First-principles data

formula & space group & case & functional & remark & result \\
\hline
Ba5Al6 & P-6m2 & neutral barium vacancy defect (VBa) (16-fold site), 33-atom cell & DFT (PBEsol) & - & mean density of states in a window of roughly ±0.4 eV centred on E_F 0.738 states/eV per atom \\
TiNb3C2N2 & R3m & selenium incorporated on the carbon sublattice (SeC) (next to 3 Nb and 3 Ti), 1 in 8 & HSE12s & - & mean density of states in a window of roughly ±0.4 eV centred on E_F 0.301 states/eV per atom \\
B2 VRu & - & manganese incorporated on the vanadium sublattice (Mn(V)), 25% Mn & r2SCAN meta-GGA & doubtful: the cells may be in different spin or electronic states, so their differences needn't come from the stated change & mean density of states in a window of roughly ±0.4 eV centred on E_F 0.810 states/eV per atom \\
HfZrS3Te & P-3m1 & neutral zirconium vacancy defect (VZr), 36-atom cell & rev-vdW-DF2 & - & mean density of states in a window of roughly ±0.4 eV centred on E_F 0.183 states/eV per atom \\
WFeCo2 & P4/mmm & titanium incorporated on the tungsten sublattice (TiW), 1 in 8 & DFT (PBEsol) & - & mean density of states in a window of roughly ±0.4 eV centred on E_F 1.049 states/eV per atom \\
Pt5AgSi & P4/mmm & gallium incorporated on the silicon sublattice (GaSi), 1 in 4 & HSE06 hybrid DFT & - & mean density of states in a window of roughly ±0.4 eV centred on E_F 0.550 states/eV per atom \\
Pd2Te2SeS & - & boron incorporated on the selenium sublattice (BSe) in a sheet, 1 in 4 & HISS & - & mean density of states in a window of roughly ±0.4 eV centred on E_F 0.271 states/eV per atom \\
Sc2AgGa & P4/mmm & tin incorporated on the gallium sublattice (SnGa), 1 in 8 & DFT (PBEsol) & - & mean density of states in a window of roughly ±0.4 eV centred on E_F 0.771 states/eV per atom \\
VIrRhCo & P2/m & - & r2SCAN meta-GGA & - & mean density of states in a window of roughly ±0.4 eV centred on E_F 0.692 states/eV per atom; modulus of rigidity (Hill average) 183.6 GPa; Hill Young's modulus E_H 456.8 GPa; ν (Hill average) 0.244; polycrystalline longitudinal sound velocity 6.391 km/s; polycrystalline transverse sound velocity 3.717 km/s \\
WTi2VO8 & Cmmm & - & r2SCAN+D3(BJ) & not the ground state & mean density of states in a window of roughly ±0.4 eV centred on E_F 0.330 states/eV per atom; spin polarisation near the Fermi level 57.99 %; max. atomic spin moment m_s 1.804 Bohr magnetons \\
Hf2NbCN2 & I4mm & - & HSE06 hybrid DFT & - & mean density of states in a window of roughly ±0.4 eV centred on E_F 0.266 states/eV per atom \\
Y5Au2Sb & I4/mcm & - & optB88-vdW & - & mean density of states in a window of roughly ±0.4 eV centred on E_F 0.922 states/eV per atom \\
La8Ge5Bi & I-4 & - & r2SCAN meta-GGA & - & mean density of states in a window of roughly ±0.4 eV centred on E_F 0.598 states/eV per atom \\
SrLaCu2As2 & P-3m1 & - & HSE06 hybrid DFT & - & mean density of states in a window of roughly ±0.4 eV centred on E_F 0.269 states/eV per atom \\
CoIn6 & P4/mmm & Mg substituting for In (site 2 of 3), 1 in 24 & r2SCAN+SOC & - & mean density of states in a window of roughly ±0.4 eV centred on E_F 0.565 states/eV per atom \\
Ba2OsRhO6 & R-3 & - & OFR2 & - & mean density of states in a window of roughly ±0.4 eV centred on E_F 0.337 states/eV per atom; spin polarisation near the Fermi level 36.78 %; max. atomic spin moment m_s 1.645 Bohr magnetons \\
La2MnIr4As3 & C222 & - & r2SCAN meta-GGA & not the ground state & mean density of states in a window of roughly ±0.4 eV centred on E_F 0.460 states/eV per atom; spin polarisation near the Fermi level -15.85 %; max. atomic spin moment m_s 3.819 Bohr magnetons \\
HfWSi & Pnma & molybdenum incorporated on the tungsten sublattice (MoW), 12.5% Mo & r2SCAN meta-GGA & - & mean density of states in a window of roughly ±0.4 eV centred on E_F 0.373 states/eV per atom \\
Ba3ZrRu2O9 & P63/mmc & sulfur incorporated on the oxygen sublattice (SO) (next to 2 Ru), 1 in 18 & DFT (PBEsol) & - & mean density of states in a window of roughly ±0.4 eV centred on E_F 0.456 states/eV per atom \\
TiNb2Pt & P42/mmc & - & AM05 & - & mean density of states in a window of roughly ±0.4 eV centred on E_F 0.905 states/eV per atom \\
Ir3Si & I4/mcm & Sc substituting for Ir (13-fold site), 1 in 24 & HSE06 hybrid DFT & - & mean density of states in a window of roughly ±0.4 eV centred on E_F 0.357 states/eV per atom \\
BaCuSnSb & P21/m & - & HSE06 hybrid DFT & - & mean density of states in a window of roughly ±0.4 eV centred on E_F 0.314 states/eV per atom \\
Zr3Ti5PN7 & C2 & far pair & DFT (PBEsol) & - & mean density of states in a window of roughly ±0.4 eV centred on E_F 0.417 states/eV per atom \\
Ba7Al4Ge9 & Fmm2 & neutral barium vacancy defect (VBa) (13-fold site), 40-atom cell & mBEEF & - & mean density of states in a window of roughly ±0.4 eV centred on E_F 0.261 states/eV per atom \\